Simulation summary

We ran DD-PBE0 on HSE06 geometries on W in an interstitial position (W_i) in wurtzite gallium mononitride (charge +3, spin 1/2, about Cs symmetry) and found that its net spin on all the Ga atoms is 0.04 electrons, its net spin on all the N atoms is 0.14 electrons and its net spin on all the W atoms is 0.83 electrons. We ran DFT-LDA on monoclinic HfO2, space group P21/c, with Ce substituted on 6.25% of the cation sublattice (clamped to the polar phase's (001) plane at -1% biaxial strain, in its own lowest orientation, one quasi-random Hf30Ce2O64 cell) (remark: not checked against measurements) and found that its energy relative to the polar Pca21 film is -23.2 meV per formula unit. When N incorporated on the Ge sublattice (N_Ge) in zincblende GeSi (space group F-43m) (with the pure elements as reservoirs) is calculated with rev-vdW-DF2 with HSE06 band edges (remark: not checked against measurements), the formation energy with Fermi level in mid gap is 1.20 eV and the most stable charge with Fermi level in mid gap is -1 e. When the reaction [C5HF6O2]* + MoCl5 → Cl* + [C5HF6O2]MoCl4 at a full inhibitor layer of hexafluoroacetylacetone (enol) (bound by Hhfac + NH2* → C5HO2F6* + NH3; 1.7 per nm²) on a-Si3N4 with 4.3 NH2/nm² and 4.3 NH/nm² (1.16 nm² cell, gas at 10 Pa) is calculated with transition-state theory on rev-vdW-DF2//r2SCAN+rVV10 (remark: not checked against measurements; a higher saddle may lie on the way; its edge-sharing tetrahedra may be unusually reactive; one patch of a glass that a learned potential made; the slab has a lower form; with estimated vibrations), the log10 of the rate constant of the reaction from the adsorbed state in s⁻¹ (400 °C) is -5.0. When Fe incorporated on the Al sublattice (Fe_Al) in alpha-aluminum(III) oxide (charge -1, spin 2, about C1 symmetry, nucleus: Al with 6 O at 1.82 to 1.99 Å, 3.16 Å from the atom with the most spin) is calculated with DD-PBE0 on HSE06 geometries, the quadrupole coupling eQVzz/h of ²⁷Al is -3.37 MHz and the net spin on the atom (in its Voronoi cell) is 0.002 electrons. When the reaction Ir(C2H4)2Cp(g) + 5/2 CH3CH2OH(g) → Ir(s) + 5/2 CH3CHO(g) + 9/2 C2H4(g) is calculated with CCSD(T) with measured sublimation enthalpies, the reaction enthalpy at 298 K is 2.05 eV. When a Ga atom (neighbours O at 1.82, 1.83 and 1.87 Å; H at 1.64 Å; nearest metal Ga at 3.11 Å; 1.64 Å from the defect) at an O vacancy holding two H (charge 0; as two H on metals; the missing O was bonded to 3 In and 1 Ga; nearest metals Ga at 1.9 Å, In at 2.3 Å, In at 2.4 Å, In at 2.8 Å and In at 3.6 Å) in amorphous InGaZnO4 with a low mass density of 5.53 g cm⁻³ is calculated with HSE06 ΔSCF on r2SCAN geometries (remark: not checked against measurements; a learned potential made the glass; includes a lasting rearrangement of the glass), the core-level Ga 2p binding-energy shift (relative to its element's mean in the defect-free film) is -0.12 eV. We ran transition-state theory on rev-vdW-DF2//r2SCAN+rVV10 on MoO2Cl2 adsorbed on a full inhibitor layer of butanethiol (bound by BuSH → C4H9S* + H*; 5.1 per nm²), less one molecule per cell, on bare (001) face of TiSi2 in the C54 structure (Strukturbericht notation) (1.57 nm² cell, gas at 10 Pa) (remark: not checked against measurements; the slab has a lower form; with estimated vibrations) and found that its log10 of the equilibrium fractional coverage by the intact molecule, ignoring reactions (400 °C) is -1.6. We ran rev-vdW-DF2 on Zn(C2H5)(acac) adsorbed on the Ru(0001) surface (acac: acetylacetonate) and found that its zero-point energy change on adsorption is -0.11 eV, its net Bader charge on the adsorbate is -0.43 e, its work function change on adsorption (one adsorbate per 1.59 nm²) is -0.86 eV and its highest harmonic wavenumber of the adsorbate is 3061 cm-1. When a random O atom in a-In–Ga–Zn–O with cation ratio In:Ga:Zn = 4:2:3 (defect-free) is calculated with r2SCAN with half a core hole (remark: such values missed their lab check; a learned potential made the glass), the onset of the O K-edge absorption (where the cross-section reaches 0.25 Mb, with 1 eV broadening, calibrated to ZnO's measured peak, mean over 32 sites) is 531.76 eV, the onset of the O K-edge absorption (where the cross-section reaches 0.25 Mb, with 1 eV broadening, calibrated to ZnO's measured peak, lowest of 32 sites) is 530.92 eV, the onset of the O K-edge absorption (where the cross-section reaches 0.25 Mb, with 1 eV broadening, calibrated to ZnO's measured peak, highest of 32 sites) is 532.88 eV, the scatter (1σ) of the onset of the O K-edge absorption (over 32 sites) is 0.57 eV, the onset of the O K-edge absorption (where the cross-section reaches 0.25 Mb, with 1 eV broadening, calibrated to ZnO's measured peak, mean over the 3 sites where it's bonded to 2 In, 1 Ga and 1 Zn) is 531.90 eV and the onset of the O K-edge absorption (where the cross-section reaches 0.25 Mb, with 1 eV broadening, calibrated to ZnO's measured peak, mean over the 3 sites where it's bonded to 2 In and 1 Zn) is 531.33 eV. We ran r2SCAN+rVV10 on Mn adatom on free-standing 1L 1H-WS2 with one V_W point defect (where it lands) and found that its Bader charge of Mn is 1.05 e, its Hirshfeld moment of Mn is 1.68 μB, its net spin moment is 1 μB, its shortest Mn-S distance is 2.29 Å and its shortest Mn-W distance is 3.09 Å. When the aqueous cleavage of the Si-F bond of SiF3-F by HO2⁻ (keeping its O-O bond) (3 further explicit waters, etchant at 1 mol/L, associative path) is calculated with ωB97M-V/C-PCM//B3LYP-D4 (remark: this method missed its lab check; the change with temperature is unreliable), the log10 of the Eyring rate per bond in s⁻¹ (80 °C, 1 mol/L of etchant) is 2.5. We ran HSE on Zn incorporated on the Si sublattice (Zn_Si) in 3C-carborundum (in its lowest form at each charge) (remark: not checked against measurements) and found that its change in formation energy at a hydrostatic volume change of -1.5% (charge -2, Fermi level at the valence band top) is 129 meV, its change in formation energy at a hydrostatic volume change of +1.5% (charge -2, Fermi level at the valence band top) is -129 meV, its change in formation energy at -2% biaxial strain in the (001) plane in the most favourable orientation (charge -2, Fermi level at the valence band top) is 42 meV, its change in formation energy at +2% biaxial strain in the (001) plane in the most favourable orientation (charge -2, Fermi level at the valence band top) is -547 meV, its change in formation energy at -1% strain under uniaxial stress along [110] in the most favourable orientation (charge -2, Fermi level at the valence band top) is -80 meV and its change in formation energy at +1% strain under uniaxial stress along [110] in the most favourable orientation (charge -2, Fermi level at the valence band top) is -144 meV. We ran a collision-limit estimate on r2SCAN-D4//PBE0-D3(BJ) on the gas-phase reaction Ba(thd)2 → Ba(thd) + thd (thd: 2,2,6,6-tetramethyl-3,5-heptanedionato) (remark: not checked against measurements) and found that its log10 of an upper bound on the high-pressure rate constant in s⁻¹ (200 °C) is -30.5, its log10 of an upper bound on the high-pressure rate constant in s⁻¹ (300 °C) is -21.5 and its log10 of an upper bound on the high-pressure rate constant in s⁻¹ (400 °C) is -15.1. We ran ωB97X-D3(BJ) on gaseous HfF4(CO)⁺ (doublet, in loosely held pieces, cation of: carbonyltetrafluorohafnium) (remark: DFT may falsely share the charge between the ion's pieces) and found that its Hirshfeld charge on the Hf atom is 1.23 e, its least positive Hirshfeld charge on one F atom is -0.21 e, its most positive Hirshfeld charge on one F atom is -0.03 e, its Hirshfeld spin population on the Hf atom is 0.02, its lowest Hirshfeld spin population on one F atom is 0.00 and its highest Hirshfeld spin population on one F atom is 0.23. When an In atom (bonded to 6 O; 2.98 Å from the defect) at interstitial H (charge +1; as a hydroxyl; nearest metals Zn at 2.4 Å, Zn at 2.6 Å, In at 2.6 Å, In at 2.8 Å and In at 3.0 Å) in amorphous In-Zn-O with In:Zn = 1:1 is calculated with HSE06 on r2SCAN geometries (remark: such values missed their lab check, which had only other elements; a learned potential made the glass), the quadrupole coupling C_Q of ¹¹⁵In is -134 MHz. We ran RPBE on Cl impurity diffusion in bulk bcc-W (remark: the same calculation in r2SCAN missed its lab check) and found that its energy of the substitutional Cl above the most stable state of Cl there is 0.00 eV, its energy of the pair of substitutional Cl and a vacancy on W sites above the most stable state of Cl there is 1.64 eV and its energy of the Cl interstitial or interstitialcy above the most stable state of Cl there is 3.78 eV. When cubic cobalt disilicide (CoSi2) (space group Fm-3m) (0.2 at.% excess Co) is calculated with PBEsol + dilute-defect thermodynamics (remark: the same calculation in r2SCAN missed its lab check on diffusion in compounds; a lower path may exist), the effective activation energy at 300 °C of diffusion by the Co antisite-vacancy pair, formation plus migration is 5.57 eV. When the aqueous [VCl2(OH)(H2O)3]⁺ ion (octahedral, doublet) is calculated with ωB97M-V/SMD//B3LYP-D4 with no outer waters, the HOMO energy is -10.555 eV, the LUMO energy (may be a diffuse state) is -1.970 eV, the continuum solvation energy is -329.7 kJ/mol and the dipole moment (about the center of mass) is 4.68 D. When Pca2₁ Hf0.5Zr0.5O2 with 12.5% Sm on cation sites, compensated by vacancies on 3.12% of O sites (stress-free, one quasi-random Hf14Zr14Sm4O62 cell, single domain, axis 1 the long one and 3 along the polarization as counted from fluorite) is calculated with GGA-PBEsol (remark: not checked against measurements; the polar phase is strongly distorted), the piezoelectric constant d31 is 1.6 pm/V, the piezoelectric constant d32 is -1.9 pm/V, the piezoelectric constant d15 is 4.9 pm/V and the piezoelectric constant d24 is 13.8 pm/V. When perovskite SrTiO3 with 1 Ba for Sr in 4 formula units ((001) film at -1% biaxial strain, space group Cmm2, pseudocubic axes a ≤ b, single domain at 0 K and fixed strain) is calculated with DFT-LDA (remark: the same calculation in r2SCAN+rVV10 missed its lab check; for one orientation of the dopants; seems to include a switch that may be irreversible; the cell is polar, so this may be a frozen ferroelectric's response; r2SCAN+rVV10 missed a lab check of how strain shifts anatase's soft mode; omits the quantum motion that keeps real SrTiO3 non-polar), the polarization induced by 1 MV/cm (normal to the film, in the softer sense) is 47.14 μC/cm² and the energy density stored at 1 MV/cm (normal to the film, in the softer sense) is 3.54 J/cm³. We ran r2SCAN ΔSCF on r2SCAN+rVV10 geometries on a C atom (bonded to 3 F and C) of intact adsorbed CF3COOH on bare TiN(100) (coverage 0.86 per nm²) (remark: its lab check passed, but had no case like this; at best metastable, as a reacted form is lower) and found that its core-level C 1s binding energy (from the Fermi level, calibrated to one measured line) is 292.79 eV. When EtSH adsorbed on bare Rh(111) (coverage 1.01 per nm², intact) is calculated with rev-vdW-DF2 (remark: at best metastable, as a reacted form is lower in r2SCAN+rVV10), the shortest bond from adsorbate S to surface Rh is 2.26 Å. When the gas-phase reaction of Ru(CO)3 with CH4 giving the oxidative-addition product RuH(CH3)(CO)3 is calculated with ωB97M-V//ωB97X-D3(BJ) (remark: this method missed its lab check on transition metals' reaction enthalpies), the reaction enthalpy at 298 K is -68.4 kJ/mol, the Gibbs energy of reaction at 100 °C and 1 bar is -15.6 kJ/mol, the Gibbs energy of reaction at 200 °C and 1 bar is -1.4 kJ/mol, the Gibbs energy of reaction at 300 °C and 1 bar is 12.6 kJ/mol and the Gibbs energy of reaction at 400 °C and 1 bar is 26.3 kJ/mol.